PdNi₈ (space group I4/mmm, #139)
functional: DFT-r2SCAN
remark: metallic, and in good metals electrons carry most of the heat
κe at 300 K (Wiedemann–Franz, PBEsol): 350 W/mK
Pugh's ratio B/G: 2.18
speed of longitudinal sound waves: 5.99 km s⁻¹
shear wave velocity: 3.20 km s⁻¹
average speed of sound: 3.57 km s⁻¹
θD: 477 K
glass limit of κ_lat: 1.4 W/mK

Na3LiU2Te6 (space group C2/m)
functional: r2SCAN+rVV10
energy separation to the next valence band of the same spin: 0.00 eV

Ga₃Zn₄Ca₂Ge (space group P-4m2, #115)
functional: DFT-r2SCAN
n(Zn 3d) per atom summed over filled states: 9.9
mean energy of the filled zinc 3d states measured from the Fermi level: -7.56 eV
n(Ga 4s) per atom summed over filled states: 1.5
mean energy of the filled gallium 4s states measured from the Fermi level: -6.38 eV
n(Ga 4p) per atom summed over filled states: 3.2
mean energy of the filled gallium 4p states measured from the Fermi level: -2.59 eV

CeAsO3 (space group P21/c)
functional: r2SCAN+U
formation energy relative to the convex hull: 6 meV atom⁻¹
density ρ: 6.08 g/cm3

CrGeIrO₆ (space group P4₂nm, #102)
functional: r2SCAN+U
cell volume per atom: 10 Å³/atom

WNdBa₂O₆ (space group C2/m, #12)
functional: r2SCAN+U
remark: 4f levels left out
formation energy relative to the convex hull: 17 meV atom⁻¹
density ρ: 7.37 g/cm3
total magnetization excluding 4f moments: 0.00 μB per formula unit

La₄SiBiN (space group Cmcm, #63)
functional: r2SCAN+rVV10
shortest La–N bond length: 2.38 angstrom
shortest La–Si bond length: 3.13 angstrom
shortest La–Bi bond length: 3.36 angstrom

LiP (space group P21/c)
functional: DFT-r2SCAN
average QTAIM charge of Li: 0.88 e
average QTAIM charge of P: -0.88 e

C₁₅H₁₉NO₂S (space group P-1, #2)
functional: r2SCAN+rVV10 shifted to the HSE06 gap
refractive index n at 16° from [100] (λ = 589 nm): 1.64
n at 589 nm along the indicatrix axis 5° from the crystallographic c axis: 1.84
principal refractive index at 589 nm (35° from b): 1.93

PaTl₂NaTe₄ (space group P2/m, #10)
functional: r2SCAN+rVV10
shortest Pa–Te bond length: 2.93 angstrom
shortest Na–Te bond length: 3.15 angstrom
shortest Tl–Te bond length: 3.33 angstrom

YCu2As2O4Te2 (space group C2/m)
functional: DFT-r2SCAN
R at λ = 450 nm: 34 %
R at λ = 550 nm: 33 %
R at λ = 633 nm: 27 %
R at λ = 650 nm: 25 %

Rb2Co(SO4)2·6H2O (space group P21/c)
functional: r2SCAN+U
formation energy relative to the convex hull: 0.0 meV atom⁻¹
density ρ: 2.58 g/cm3
experiment: density = 2.56 g/cm³ (monoclinic, 288 K)

Al₈Mn₄Dy (space group I4/mmm, #139)
functional: DFT-r2SCAN
remark: metallic, and in good metals electrons carry most of the heat
Pugh's ratio B/G: 1.16
speed of longitudinal sound waves: 6.48 km s⁻¹
shear wave velocity: 4.11 km s⁻¹
average speed of sound: 4.52 km s⁻¹
θD: 540 K
glass limit of κ_lat: 1.3 W/mK

Y3Rh2Ir7 (space group R-3m)
functional: DFT-r2SCAN
remark: metallic, and in good metals electrons carry most of the heat
Pugh's ratio B/G: 3.04
speed of longitudinal sound waves: 4.69 km s⁻¹
shear wave velocity: 2.24 km s⁻¹
average speed of sound: 2.52 km s⁻¹
θD: 290 K
glass limit of κ_lat: 0.76 W/mK

C₁₂H₁₂AgCuN₃O₇ (space group P-1, #2)
functional: r2SCAN+rVV10
net magnetization: 0.0 Bohr magnetons per atom

Y₅Si₄ (space group P2₁/c, #14)
functional: DFT-r2SCAN
first-neighbor distance r(Si–Si): 2.45 angstrom
shortest Y–Si bond length: 2.84 angstrom

AuPtPdLa₂ (space group P2₁/m, #11)
functional: DFT-r2SCAN
bulk resistivity times mean free path along the axis where the product is largest: 30.7 ×10⁻¹⁶ Ω m²

AcCa₂NaO₄ (space group I4/mmm, #139)
functional: r2SCAN shifted to the HSE06 gap
long-wavelength refractive index: 1.84
electronic part of the relative permittivity (εel): 3.39
real part of the complex refractive index at 589 nm: 1.87
birefringence Δn at long wavelengths: 0.005
589 nm birefringence: 0.006
V-number: 40

TcFrF₈ (space group P4/nmm, #129)
functional: DFT-HSE06
calculated bandgap energy: 2.6 eV

RhGa (space group P213)
functional: DFT-r2SCAN
shortest Rh–Ga bond length: 2.51 angstrom

C₁₂H₂₀N₁₄Ni (space group P-1, #2)
functional: r2SCAN+rVV10
density of states effective mass for electrons: 1.7 m_0
conduction band effective density of states Nc at 300 K: 5.4e+19 per cm³
energy distance to the next-lowest conduction band with the same spin orientation: 0.33 eV
separation between the spin-up and spin-down conduction band minima: 0.02 eV
hole effective mass: 5.0 m_0
density-of-states mass md* for holes: 5.2 m_0

V₂Ba₃O₇ (space group I4/mmm, #139)
functional: r2SCAN+U
hole effective mass in the ab plane: 2.0 m_0

Sn₂PaRb₃Te₆ (space group C2/m, #12)
functional: r2SCAN+rVV10
n(Rb 4p) per atom summed over filled states: 6.0
occupied Rb 4p band center relative to the valence band maximum: -11.51 eV
n(Pa 6d) per atom summed over filled states: 2.9
n(Pa 5f) per atom summed over filled states: 1.7
occupied Pa 5f band center relative to the valence band maximum: -1.05 eV
n(Sn 5s) per atom summed over filled states: 1.9

CuRh₂Ni (space group P4mm, #99)
functional: DFT-r2SCAN
unscreened Drude plasma energy: 5.32 eV
lowest principal unscreened plasma frequency: 4.70 eV
Q_LSP (−ε′/ε″) at 633 nm: 0.88
solar absorptance of an opaque sample: 23 %
daylight transmission at 10 nm thickness: 16 %
bandwidth of hyperbolic dispersion: 0.00 eV

Cu₂GeSe₄ (space group I-42m, #121)
functional: DFT-r2SCAN
Cu-3d N(EF) per eV per Cu atom: 0.74
Ge-4s N(EF) per eV per Ge atom: 0.014
Ge-4p N(EF) per eV per Ge atom: 0.063
Se-4p N(EF) per eV per Se atom: 0.97

ScMnSi (space group P-62m)
functional: DFT-r2SCAN
electronic DOS at the Fermi energy: 0.56 per eV per atom

CoGeAsO₆ (space group C2/c, #15)
functional: DFT-HSE06
calculated minimum direct energy gap: 2.21 eV

V3NiPt4 (space group Pmmm)
functional: DFT-r2SCAN
relative change in magnetic moment per unit volumetric strain, (dM/M)/(dV/V): 3.33
bulk modulus B: 218 GPa

CaCrP₂O₈ (space group P-3, #147)
functional: r2SCAN+U
me* in the ab plane: 1.6 m_0
effective electron mass in the c direction: 34 m_0

Fe₆OF₁₁ (space group Amm2, #38)
functional: r2SCAN+U
net magnetization: 0.1 Bohr magnetons per atom

Sn₄Ga₂Ca₃ (space group C2/m, #12)
functional: DFT-r2SCAN
imaginary part of the dielectric constant due to interband transitions at 0.5 eV: 20
imaginary part of the dielectric constant due to interband transitions at 0.75 eV: 26
imaginary part of the dielectric constant due to interband transitions at 1 eV: 22
imaginary part of the dielectric constant due to interband transitions at 1.25 eV: 22
imaginary part of the dielectric constant due to interband transitions at 1.5 eV: 28
imaginary part of the dielectric constant due to interband transitions at 2 eV: 23

C24H34CoN2O10 (space group P-1)
functional: r2SCAN+rVV10 shifted to the HSE06 gap
photon energy hν at the 1 per micron onset of direct absorption: 5.03 eV
calculated blueshift of the absorption onset from the bandgap: 0.81 eV
photon energy hν at the 10 per micron onset of direct absorption: 7.13 eV
direct-transition absorption coefficient α(589 nm): 0.00 per μm
maximum theoretical PV efficiency for a 0.5-micrometer-thick absorber (direct absorption only): 0.0 %